{"formula": "andalusite (Al2O5Si)", "case": "Cl_O defect, Wyckoff position 4g (0.42, 0.64, 0), chemical potential limit giving the lowest defect formation energy", "xc": "r2SCAN with HSE06 band edges", "energy of defect formation with the Fermi level at the gap centre [eV]": 1.55}
{"formula": "CaNi2O5", "sg": "Pmmn", "case": "(011) slab, O termination above Ni (out of NiO), O and NiO, from the bulk band edges", "xc": "r²SCAN", "E_vac − E_CBM [eV]": 5.18}
{"formula": "β-tin(II) tetraborate", "case": "(110) slab, O termination above Sn", "xc": "r²SCAN", "surface energy per unit area [J/m²]": 0.75}
{"formula": "beta-gallia", "sg": "C2/m", "case": "Sn_Ga-N_O complex", "xc": "HSE06", "association energy (Fermi level at the host's own trapped hole's level, isolated defects minus complex) [eV]": -2.92, "association energy (Fermi energy at mid-gap, isolated defects minus complex) [eV]": 0.36, "association energy (Fermi energy at the conduction band edge, isolated defects minus complex) [eV]": 0.75, "association energy (neutral defects, isolated defects minus complex) [eV]": 2.45}
{"formula": "SrIrPtSn2", "sg": "P4/nmm", "case": "(100) surface, ending in SrIrPtSn2 over SrIrPtSn2", "xc": "r²SCAN", "out-of-plane displacement of outer strontium atoms (positive away from the slab centre) [Å]": -0.19, "out-of-plane displacement of outer iridium atoms (positive away from the slab centre) [Å]": -0.10, "out-of-plane displacement of outer platinum atoms (positive away from the slab centre) [Å]": -0.31}
{"formula": "DyRbS2", "sg": "R-3m", "case": "Dy_i defect", "xc": "r2SCAN+rVV10 with HSE06 band edges", "zero-phonon transition energy for hole capture by the q = +2 defect [eV]": 2.26, "relaxation energy for hole capture in charge state +2 [eV]": 0.27, "emission maximum assuming radiative hole capture by a center of charge +2 [eV]": 1.99, "emission linewidth at 300 K for hole capture by the +2 charge state [eV]": 0.28}
{"formula": "Ba2GeTe2Se2", "sg": "P21/m", "case": "N on Se's site", "xc": "r2SCAN+rVV10 with HSE06 band edges", "remark": "further charges may be stable", "ZPL position for electron capture by a center of charge 0 [eV]": 1.13, "Franck–Condon relaxation energy on electron trapping by the 0 charge state [eV]": 0.69, "average phonon energy for electron capture in charge state 0 [meV]": 22, "lower limit of the Huang-Rhys parameter for electron capture at q = 0": 31.8, "classical nonradiative multiphonon (NMP) barrier for electron capture in charge state 0 [eV]": 0.07}
{"formula": "TaVO5", "sg": "Pnma", "xc": "r²SCAN", "closest V–O contact distance [Å]": 1.69, "closest Ta–O contact distance [Å]": 1.90}
{"formula": "ternary skutterudite Rh2Ge3Se3", "sg": "R-3", "case": "(01-12) surface, ending in 2 Ge over 2 Se, from the bulk band edges", "xc": "HSE06", "E_vac − E_CBM [eV]": 3.81}
{"formula": "MgZn3O4", "sg": "Pmn21", "case": "interstitial Mg, in the growth that favours it most", "xc": "r2SCAN with HSE06 band edges", "remark": "further charges may be stable", "formation energy (charge +2, Fermi level at VBM) [eV]": -2.08, "formation energy (charge +1, Fermi level at VBM) [eV]": 0.89, "formation energy (charge 0, Fermi level at VBM) [eV]": 4.04}
{"formula": "F2O3Te2", "sg": "P-1", "case": "Te_i defect, under the most favorable growth conditions for the defect", "xc": "r2SCAN+rVV10 with HSE06 band edges", "remark": "further charges may be stable", "formation energy (charge -1, Fermi level at VBM) [eV]": 6.79, "formation energy (charge -2, Fermi level at VBM) [eV]": 10.46, "formation energy (charge -3, Fermi level at VBM) [eV]": 14.23, "formation energy (charge -4, Fermi level at VBM) [eV]": 17.95}
{"formula": "C2H8BiGeNS4", "sg": "P21", "case": "neutral S vacancy, site 2a at 0.07 0.54 0.28, S-rich", "xc": "r2SCAN+rVV10", "formation energy of the unrelaxed defect [eV]": 2.39, "net moment change [Bohr magnetons]": 0.0}
{"formula": "bismuth oxyselenide", "sg": "C2/c", "case": "Sn_Bi defect", "xc": "r2SCAN+rVV10 with HSE06 band edges", "zero-phonon transition energy for hole capture by the q = -1 defect [eV]": 1.02, "relaxation energy for hole capture in charge state -1 [eV]": 0.48, "average phonon energy for hole capture in charge state -1 [meV]": 30, "Huang–Rhys factor S (lower bound, hole capture, q = -1)": 15.7, "classical barrier height Eb for nonradiative h⁺ capture at q = -1 [eV]": 0.16, "emission maximum assuming radiative hole capture by a center of charge -1 [eV]": 0.54}
{"formula": "PdTe2O5", "sg": "C2/c", "case": "(110) surface, ending in Te (out of TeO2) over O, 2 O (out of TeO2) and Te", "xc": "r2SCAN+rVV10", "mean in-plane tensile surface stress [N/m]": 0.6}
{"formula": "quartz (silicon dioxide)", "sg": "P3221", "case": "Zr_Si-B_Si complex", "xc": "HSE06", "remark": "the host may rearrange around B_Si–Zr_Si(+1); shallow levels aren't counted", "most positive stable charge state [e]": 1}
{"formula": "zinc-blende GeSi", "sg": "F-43m", "case": "H_i-Sb_Si complex, alloy with ordered site occupancy", "xc": "r²SCAN", "remark": "Sb_Si–H_i(0) can rearrange into a lower defect; Sb_Si–H_i can rearrange into a lower defect", "transition level ε(2+/0) measured from the VBM [eV]": -0.10}